Calculations on a SnGeSSe monolayer of the SnS structure type whose top side carries Ge and Se and whose bottom side carries Sn and S (uniform polarization reversal at fixed lattice, s is the path length over all atoms) with r2SCAN+rVV10 (remark: not checked against measurements) yield a polar metal displacement u_armchair at s = 1.4 Å of -0.30 Å, a polar metal displacement u_armchair at s = 1.57 Å of -0.41 Å and a polar metal displacement u_armchair at s = 1.74 Å of -0.51 Å.